First-principles data

Task: estimate the HSE06 on r2SCAN geometries result for an O atom (bonded to 1 In, 1 Ga and 2 Zn; 3.30 Å from the defect) at interstitial H (charge +1; as a hydroxyl; nearest metals In at 2.6 Å, In at 2.7 Å, Ga at 3.0 Å, Ga at 3.0 Å and Zn at 3.4 Å) in amorphous InGaZnO4 (a-InGaZnO4) (remark: such values missed their lab check; a learned potential made the glass).
Answer: ¹⁷O quadrupolar coupling constant C_Q 3.85 MHz

Q: What does r2SCAN+rVV10 give for Sr and Sn co-doped wurtzite AlN (4.17% and 4.17% of cation sites, respectively) (stress-free, single Al44Sr2Sn2N48 special quasirandom structure, lowest-barrier path found without constraints for polarization reversal in 48 formula units) (remark: not checked against measurements)?
A: The ΔEsw (switching barrier) is 83.9 meV per formula unit.

Task: estimate the scalar-relativistic r2SCAN result for an isolated pair of neutral Y and Pb atoms (lowest electronic state found, spin-unrestricted).
Answer: twice the total spin projection (2S_z) at 0.35 Å 1, twice the total spin projection (2S_z) at 0.4 Å 3, twice the total spin projection (2S_z) at 0.45 Å 7, twice the total spin projection (2S_z) at 0.6 Å 3, twice the total spin projection (2S_z) at 0.7 Å 1 and twice the total spin projection (2S_z) at 0.8 Å 1

Q: What does r2SCAN meta-GGA give for O-vacancy defect near the interface of an amorphous Al2O3 film on amorphous InGa3Zn2O8 (1.7 Å into the amorphous InGa3Zn2O8 from interface 2, total charge 0, reaction: the O vacancy + H2 → 2 H on its cations) (remark: one path at one site in one model; not checked against measurements)?
A: The reaction energy, ΔE is -0.12 eV.

Q: What does DFT-LDA give for polar orthorhombic (Pca21) Hf0.5Zr0.5O2 with N on 3.12% of the anion sites and compensating vacancies on 1.56% of the O sites ((001) film at 0% biaxial strain, one quasi-random Hf16Zr16O61N2 cell, single domain, axis 1 the long one and 3 along the polarization as counted from fluorite) (remark: not checked against measurements)?
A: The C44 is 86 GPa, the C55 is 92 GPa and the C66 is 126 GPa.

Task: estimate the HSE06 hybrid DFT result for the H–H complex (H_i–H_i) in monoclinic HfO2 (charge +1, spin 1/2, about C1 symmetry, nucleus: Hf with 7 O at 2.05 to 2.24 Å, 3.33 Å from the atom with the most spin) (remark: hardly checked against measurements for such a metal; this charge is never the stable one; the orbital term is left out, and may be large; the isotropic part lacks core polarization).
Answer: ¹⁷⁷Hf isotropic hyperfine parameter a_iso 16.6 MHz and ¹⁷⁷Hf anisotropic hyperfine parameter b (A∥ = a + 2b) -0.84 MHz

Q: What does transition-state theory on r2SCAN+rVV10 give for the reaction N2H4(g) → N2H3* + H* (dissociative adsorption; N2H3 goes to the Al rest atom and H to the Al adatom) at an adatom and the nearest rest atom (bare Al and bare Al) on AlN (0001) surface, 2×2, Al adatoms, otherwise adsorbate-free (1.00 nm² supercell) (remark: this method missed its lab check on barriers)?
A: The common logarithm of the rate constant in s⁻¹ for the adsorbed reactant to cross the barrier at 1100 °C is 11.4, the common logarithm of the rate constant in s⁻¹ for the adsorbed reactant to cross the barrier at 1350 °C is 11.8 and the common logarithm of the rate constant in s⁻¹ for the adsorbed reactant to cross the barrier at 1600 °C is 12.0.

Q: What does r2SCAN+rVV10 on rescaled rev-vdW-DF2 geometries give for Cu in place of one Si atom 4.5 Å below the Si-terminated hexagonal MoSi2(10-11) surface (remark: the same calculation in rev-vdW-DF2 missed its lab check on pure metals)?
A: The substitution energy E_sub (Cu on the Si site, elemental solid reference states) is 1.18 eV.

Task: estimate the HSE06 ΔSCF on r2SCAN+rVV10 geometries result for an N atom (in C4H12NSi; bonded to 2 C and Si, and to Al of the surface) of reacted SiMe2(NMe2)2 (split into C4H12NSi (on Al and O) and C2H6N (on Al)) on bare α-Al2O3(0001) (coverage 0.73 per nm²) (remark: not checked against measurements; other products may be lower).
Answer: N 1s core-level shift with respect to N bound to 2 C and Si in gaseous bis(dimethylamino)dimethylsilane 1.02 eV

Task: estimate the ωB97X-D3(BJ) result for gaseous TiCl3(OPh)⁻ (doublet, anion of: trichloro(phenoxo)titanium).
Answer: Hirshfeld charge on Ti 0.35 e, charge on each chlorine atom by Hirshfeld partitioning -0.32 e, Hirshfeld charge on the phenoxo ligand -0.38 e, Hirshfeld atomic spin population of titanium 0.89, Hirshfeld spin population per Cl atom 0.01 and Hirshfeld spin population on the phenoxo ligand 0.01

Task: estimate the rev-vdW-DF2 result for BHBr2* → BHBr* + Br* on W(110) (remark: this method missed its lab check).
Answer: transition-state energy relative to the adsorbed reactant 0.05 eV and transition-state energy relative to the gas-phase reactant -2.77 eV

Q: What does r2SCAN+rVV10 give for one H2O molecule in a-SiO2 (normal density, bond-switching model) (most stable site in a single supercell, center 2.11 Å from the nearest unperturbed host atom, shortest guest–host distance d(H–O) = 1.83 Å, static) (remark: the glass is a bond-switching model)?
A: The net Bader charge on the molecule is 0.01 e, the longest molecular bond length is 0.985 angstrom, the maximum host-atom displacement is 0.39 angstrom and the strain energy E_strain of the host glass is 1.52 eV.

Task: estimate the r2SCAN + a wind-force scattering model result for a single Zr self-diffusion hop by the vacancy mechanism in AlZr (Cmcm, No. 63) (3.37 Å hop along (1, 0, 0) in fractional coordinates) (remark: this method missed its lab check; the calculated sign isn't robust; its sign is often wrong in transition metals).
Answer: electron-wind parameter K = ρZ_wind for I ∥ jump vector, counted negative when the wind drives the atom along the electron flow 2 μΩ-cm

Task: estimate the r2SCAN ΔSCF on HSE06 geometries result for a Ge atom (bonded to 2 Si at 2.38 to 2.40 Å and 2 Ge at 2.44 to 2.46 Å; 2.4 Å into the Si0.25Ge0.75 from the interface) in a stack of SiO2 on strain-relaxed Si0.25Ge0.75(001) (remark: atoms' shifts narrowly missed their lab check; one small model of the interface; the alloy is an ordered stand-in).
Answer: Ge 2p XPS peak shift toward higher binding energy from the average position inside the Si0.25Ge0.75 -0.15 eV

Task: estimate the r2SCAN + transition-state theory with a kT/h prefactor result for trivalent Si center back-bonded to two N atoms and one O atom near the Si(001)/Si4O5N2 interface (1.9 Å into the amorphous Si4O5N2 from interface 1, total charge 0, reaction: Si• + HF → Si-F + H) (remark: one path at one site in one model; the bonds that change differ from those named; the released atom ends up bonded, not free; may include a change elsewhere in the stack; not checked against measurements).
Answer: base-10 logarithm of the zero-point-corrected forward rate in s⁻¹ at 125 °C 2.6 and base-10 logarithm of the zero-point-corrected forward rate in s⁻¹ at 400 °C 7.1

Q: What does r2SCAN+rVV10 give for the reaction Si2H6(g) + H* → Si2H5* + H2(g) (exchange with a surface group; the molecule's Si atom gives one of its own H atoms to the leaving group, and takes the surface's) at a surface Si atom on H-terminated Si(110) (1.25 nm² supercell) (remark: not checked against measurements)?
A: The adsorption energy before reaction, E(adsorbed) − E(separated) is -0.21 eV, the E(separated products) − E(separated reactants) is -0.23 eV, the ΔE_rxn from the separated reactants to the adsorbed products, prior to desorption is -0.27 eV and the ΔE_des of the gaseous product is 0.04 eV.

Q: What does ωB97M-V//ωB97X-D3(BJ) give for gaseous ScI2⁻ (anion of: scandium diiodide) (remark: spin-contaminated)?
A: The spin multiplicity of the ground state is 1.

Task: estimate the LAK + Boltzmann transport with a constant mean free path result for Al2Ti5C3 MAX phase (r2SCAN-relaxed structure) (remark: the same calculation in r2SCAN missed its lab check; so anisotropic that a polycrystal's value can lie far from the mean).
Answer: 295 K ordinary Hall coeff. (low field, B along a, − for electrons, + for holes) -3.42 ×10⁻¹⁰ m³/C, weak-field ordinary Hall constant at 295 K for a c-axis field (positive if hole-like) 2.63 ×10⁻¹⁰ m³/C and orientationally averaged weak-field ordinary Hall coefficient at 295 K -1.40 ×10⁻¹⁰ m³/C

Task: estimate the one-shot HSE06 on r2SCAN+rVV10 orbitals and geometries result for a free-standing α-PbO2-type (Pbcn) GeO2(001) slab with 10 cation layers (indexing cell: 4.3 × 5.3 × 4.8 Å, adsorbates: none) (remark: not checked against measurements).
Answer: E_surf (mean of both faces) 1.31 J m-2, total energy minus that of the bulk rutile (P42/mnm) phase 302.3 meV per cation and total energy of the uncleaved crystal relative to that of bulk rutile (space group P42/mnm) 115 meV per cation

Task: estimate the r2SCAN+rVV10 result for one Bi atom on free-standing monolayer 1T-TiS2 with two S vacancies, one in each face and as close as they can be (where it lands) (remark: this method missed its lab check).
Answer: distance of the atom from the monolayer mid-plane 2.08 angstrom

Task: estimate the rev-vdW-DF2 result for fluorine ingress at the Ni/Si-terminated (111) face of NiSi (axes b < a < c, the most weakly bound atom of an adsorbed layer of 5.2 F atoms/nm² (4 per cell), with the others left on the surface, from its most stable site up to 2.15 Å deep to that 2.15 to 4.3 Å deep) (remark: not checked against measurements; metastable, as a structure with another adatom moved lies lower).
Answer: pre-exponential factor at 300 °C 5.2e+12 s⁻¹

Q: What does RPBE give for Si substituting for Ni at the coincidence interface of Pnma NiSi(010) with Ta-terminated WC-type TaN(0001) (1 antisite/1.42 nm², 5:19 surface-cell match, twist angle 7.4°, strain in TaN of 3.5% and -3%) (remark: not checked against measurements; an idealized interface, with no sites tried inside the TaN)?
A: The energy of the solute at its most stable segregation site minus that on a substitutional site in bulk NiSi is -2.13 eV.

Q: What does r2SCAN meta-GGA give for the Σ59(7-13)[11-2] symmetrical tilt boundary in an fcc Al bicrystal?
A: The largest interstitial site radius, taken to the nearest atomic centre rather than the atom's surface is 2.41 angstrom.

Q: What does r2SCAN+rVV10 give for TiN(111), with a full layer of F in the places of the next N (0.93 nm² cell)?
A: The work function Φ is 4.31 eV.